Calculated properties

Na$_{4}$MgTe$_{2}$BrCl (I4mm) by PBE+D3(BJ) (remark: doubtful) → highest phonon frequency at q = 0 for the cell used in the calculation 298.7 1/cm
WK2Br5Cl (I4mm) by PET-OMat-S (machine-learned potential) → highest phonon frequency at q = 0 for the cell used in the calculation 295.7 1/cm
ordered Cd$_{0.75}$Zn$_{0.25}$Te$_{0.25}$S$_{0.75}$ (R3m) by r²SCAN → highest phonon frequency at q = 0 for the cell used in the calculation 274.9 1/cm, energy of mixing ΔE$_{mix}$ (reference states: Cd$_{3}$ZnTe$_{4}$ and Cd$_{3}$ZnS$_{4}$, both in space group P$\bar{4}$3m) 35.17 meV/atom
TlGaSeS (Fmmm) by PET-OMAD-S (machine-learned potential) → highest phonon frequency at q = 0 for the cell used in the calculation 350.1 1/cm
ferroelectric LiTaO3 (R3c) by GGA-PBEsol → highest phonon frequency at q = 0 for the cell used in the calculation 906.0 1/cm
SrPbTiSnO$_{6}$ (F$\bar{4}$3m) by GGA-PBE → highest phonon frequency at q = 0 for the cell used in the calculation 776.3 1/cm
Rb$_{4}$Cl$_{3}$F (Pm$\bar{3}$m) by GGA-PBEsol → highest phonon frequency at q = 0 for the cell used in the calculation 143.9 1/cm
La$_{2}$Pt$_{2}$BiSb (P$\bar{4}$m2) by MACE-MPA-0+D3(BJ) (machine-learned potential) → highest phonon frequency at q = 0 for the cell used in the calculation 148.7 1/cm, energy of mixing ΔE$_{mix}$ (reference states: LaPtBi and LaPtSb, both in space group F$\bar{4}$3m) -0.918 meV/atom
YIn$_{3}$N$_{4}$ (Pm$\bar{3}$m) by rev-vdW-DF2 (remark: doubtful: the pseudopotential, basis or grid may have caused an error) → highest phonon frequency at q = 0 for the cell used in the calculation 515.0 1/cm
Cs$_{2}$AgInBr$_{5}$Cl (I4mm) by GGA-PBEsol → highest phonon frequency at q = 0 for the cell used in the calculation 223.3 1/cm
ordered Na$_{0.5}$Li$_{0.5}$CuO (Immm) by MACE-MPA-0 (machine-learned potential) → highest phonon frequency at q = 0 for the cell used in the calculation 584.7 1/cm
ordered Ba$_{0.5}$Sr$_{0.5}$F$_{2}$ (P4/mmm) by DFT-LDA → highest phonon frequency at q = 0 for the cell used in the calculation 360.7 1/cm
cubic LiI by GGA-PBE (remark: doubtful) → highest phonon frequency at q = 0 for the cell used in the calculation 130.6 1/cm
Ag$_{2}$AlF$_{5}$ (P4/mmm) by GGA-PBE → highest phonon frequency at q = 0 for the cell used in the calculation 661.5 1/cm
ordered Ca$_{3}$AsI$_{1.5}$Br$_{1.5}$ (P$\bar{4}$m2) by SevenNet-l3i5 (machine-learned potential) → highest phonon frequency at q = 0 for the cell used in the calculation 178.7 1/cm
KLiNb2O6 (C2) by GGA-PBEsol → highest phonon frequency at q = 0 for the cell used in the calculation 755.9 1/cm
ordered In$_{0.25}$Ga$_{0.75}$Sb (P$\bar{4}$3m) by GGA-PBE (remark: doubtful: the pseudopotential, basis or grid may have caused an error) → highest phonon frequency at q = 0 for the cell used in the calculation 169.9 1/cm
ordered BaTi$_{0.5}$Hf$_{0.5}$O$_{3}$ (Fm$\bar{3}$m) by GGA-PBEsol → highest phonon frequency at q = 0 for the cell used in the calculation 789.2 1/cm
Mg$_{4}$SO$_{3}$ (Pm$\bar{3}$m) by GGA-PBEsol → highest phonon frequency at q = 0 for the cell used in the calculation 605.9 1/cm
ordered HgTe$_{0.75}$S$_{0.25}$ (P$\bar{4}$3m) by GGA-PBEsol → highest phonon frequency at q = 0 for the cell used in the calculation 217.6 1/cm, energy of mixing ΔE$_{mix}$ (reference states: HgTe and HgS, both in space group F$\bar{4}$3m) 22.43 meV/atom
ordered Mg$_{0.75}$Zn$_{0.25}$O (Pm$\bar{3}$m) by RPBE → highest phonon frequency at q = 0 for the cell used in the calculation 493.7 1/cm, energy of mixing ΔE$_{mix}$ (reference states: MgO and ZnO, both in space group Fm$\bar{3}$m) -8.603 meV/atom
YVO4 (I41/amd) by GGA-PBEsol → highest phonon frequency at q = 0 for the cell used in the calculation 899.7 1/cm
YF$_{3}$ (Pm$\bar{3}$m) by GGA-PBEsol → highest phonon frequency at q = 0 for the cell used in the calculation 589.6 1/cm
rock-salt ZnO (Fm$\bar{3}$m) by GGA-PBEsol → highest phonon frequency at q = 0 for the cell used in the calculation 454.5 1/cm